First-principles data

Task: estimate the r2SCAN result for ErAgSi [P-62m].
Answer: atomic volume 19.5 Å³ per atom

Task: estimate the PET-OMAD-S+D3(BJ) (machine-learned potential) result for Cd3S2Se [C2/c].
Answer: atomic volume 19.9 Å³ per atom

Task: estimate the PBEsol result for monoclinic Y4Pt6ZnPdCd4 [Cm, No. 8].
Answer: atomic volume 19.6 Å³ per atom

Q: What does r2SCAN give for rhombohedral Pb3CdTe4 [R-3m, No. 166]?
A: The atomic volume is 33.1 Å³ per atom.

Q: What does r2SCAN give for FePt5 [P4/mmm] (remark: doubtful)?
A: The atomic volume is 14.9 Å³ per atom.

Q: What does PBEsol give for rhombohedral Mg2SeTe [R-3m, No. 166]?
A: The atomic volume is 22.9 Å³ per atom.

Q: What does PBEsol give for tetragonal Sr4CaCdAl14 [I-42m, No. 121]?
A: The atomic volume is 23.1 Å³ per atom.

Task: estimate the SevenNet-l3i5 (machine-learned potential) result for monoclinic Hf2Ti2Ni4Si3Ge [Cm, No. 8].
Answer: atomic volume 15.3 Å³ per atom

Task: estimate the r2SCAN result for tetragonal Mg4Rh3Cu [I4/mmm, No. 139].
Answer: atomic volume 14.8 Å³ per atom

Q: What does PBEsol give for tetragonal TiVO4 [I41md, No. 109]?
A: The atomic volume is 10.0 Å³ per atom.

Task: estimate the LDA result for tetragonal NiAl4 [I4/mmm, No. 139].
Answer: atomic volume 13.9 Å³ per atom

Task: estimate the r2SCAN result for tetragonal La2PdGa [P4/mmm, No. 123].
Answer: atomic volume 25.8 Å³ per atom